DFT results

| crystal | symmetry | case | functional | remark | isotropic ¹¹⁹Sn hyperfine coupling a [MHz] | axial ¹¹⁹Sn hyperfine coupling b (A∥ = a + 2b) [MHz] |
|---|---|---|---|---|---|---|
| rutile SnO2 | #136 | Hg at the Sn position (Hg_Sn), charge 0, spin 1, about D2h symmetry, nucleus: Sn with 6 O at 2.04 to 2.07 Å, 3.75 Å from the atom with the most spin, mean of 4 alike | PBEsol on HSE06 geometries | the isotropic part lacks core polarization | -4.57 | -2.55 |